Simulation summary

Hg2Zn3C4N4Cl2 (Cm, no. 8)
functional: r2SCAN+rVV10
cell volume per atom: 26 Å³ per atom